Computed values

r2SCAN on HSE06 geometries gives Re at the Ga position (Re_Ga) in α-gallium mononitride (charge +3, spin 1/2, about Cs symmetry) a combined contribution of all gallium atoms to the net spin magnetisation of 0.11 electrons, a combined contribution of all nitrogen atoms to the net spin magnetisation of 0.26 electrons and a combined contribution of all rhenium atoms to the net spin magnetisation of 0.63 electrons. r2SCAN on HSE06 geometries predicts that Sn at the Ga position adjacent to interstitial O (Sn_Ga–O_i) in β-gallium sesquioxide (space group C2/m) (charge 0, spin 1/2, on the Ga site with 6 O at a mean 2.00 Å, about C1 symmetry) (remark: this charge is never the stable one) has a combined contribution of all gallium atoms to the net spin magnetisation of -0.02 electrons, a combined contribution of all oxygen atoms to the net spin magnetisation of 1.03 electrons and a combined contribution of all tin atoms to the net spin magnetisation of -0.01 electrons.